DFT results

We ran r²SCAN on the recoil ejection of SiCl2 from the surface of OH-terminated a-SiO2, reconstructed, then dosed with HCl at 4.1 nm⁻² (recoil group: whole SiCl2, direction: outward normal, Si-O bonds to surface: 2, depth of group's Si below highest atom: 2.29 Å, cell: 1.45 nm², temperature: 0 K) (remark: not checked against measurements; a learned potential made the glass) and found that its single-point removal energy of neutral SiCl2 with no geometry optimization is 10.24 eV.
We ran r2SCAN+rVV10 on r2SCAN geometries on the recoil ejection of Hf from the surface of Cl-exchanged hydroxylated monoclinic HfO2(-111) slab with 2.3 terminal and 2.3 bridging OH nm⁻² and 0.8 Cl nm⁻² in place of OH (Hf kicked along the outward surface normal, bonded by 6 Hf-O and 1 Hf-Cl bonds, 1.91 Å beneath the topmost atom, 1.31 nm² supercell, T = 0 K) (remark: not checked against measurements) and found that its energy cost of removing a neutral hafnium atom with all atomic positions fixed is 25.27 eV.